Computed values

compound	system	method	bond length Si-H [Å]	shortest bond length Si-Si [Å]	longest bond length Si-Si [Å]
Si(100)-2×1 surface saturated with H–Si–Si–OH dimers, all oriented the same way within a row	surface Si atom (bonded to H and 3 Si; 1.5 Å below the surface's top heavy atom; one of 4 alike)	r2SCAN+rVV10	1.49	2.35	2.42